Calculations on the point defect Li_Al in cubic TiCu2Al (space group No. 225) (site fraction 1/8) with PBEsol yield a density of states within about 0.4 eV of the Fermi level of 0.409 states/eV per atom.

Calculations on Sb substituting for As (site 3 of 3) in Sr2PdNi3As4 (space group P-4m2) (5% Sb) with HSE06 yield a density of states within about 0.4 eV of the Fermi level of 0.398 states/eV per atom.

With PBEsol, we obtain for orthorhombic Sc3TiNi4 (space group No. 69) a density of states within about 0.4 eV of the Fermi level of 0.869 states/eV per atom.

Calculations on the point defect Ge_Ga (9-fold site) in trigonal Mg2Ga (space group No. 159) (site fraction 1/18) with LDA (remark: doubtful: the cells may differ in a second way, such as a distortion that only some of them made, so their differences needn't come from the stated change) yield a density of states within about 0.4 eV of the Fermi level of 0.333 states/eV per atom.

Calculations on hexagonal Zr5AlSb3 (space group No. 193) with LDA yield a density of states within about 0.4 eV of the Fermi level of 0.487 states/eV per atom.

With LDA, we obtain for the neutral point defect N_i in rhombohedral Ti4C3O (space group No. 166) (32-atom host supercell) a density of states within about 0.4 eV of the Fermi level of 0.322 states/eV per atom.

Calculations on monoclinic Co2Ni3PtSi6 (space group No. 6) with HSE06 yield a density of states within about 0.4 eV of the Fermi level of 0.158 states/eV per atom.

With BEEF-vdW, we obtain for Mn5Ga6 (space group Immm) a density of states within about 0.4 eV of the Fermi level of 0.699 states/eV per atom, a spin polarisation near the Fermi level of -39.56 % and a largest spin moment on one atom of 2.794 μB.

With r2SCAN, we obtain for the point defect Y_In in Cu3Au-type Pt3In (12.5% Y doping) a density of states within about 0.4 eV of the Fermi level of 0.661 states/eV per atom.

With HISS, we obtain for a neutral Rh-on-Cu antisite (site 4 of 4) in RhPt2Cu8 (space group C2/m) (33-atom cell) a density of states within about 0.4 eV of the Fermi level of 0.293 states/eV per atom.

Calculations on the point defect S_Te (next to 1 Ti and 2 Zr) in monoclinic ZrTiTe4 (space group No. 10) (site fraction 1/16) with r2SCAN+D3(BJ) yield a density of states within about 0.4 eV of the Fermi level of 0.377 states/eV per atom.

Calculations on NbW4CN4 (space group P3m1) with OFR2 yield a density of states within about 0.4 eV of the Fermi level of 0.388 states/eV per atom.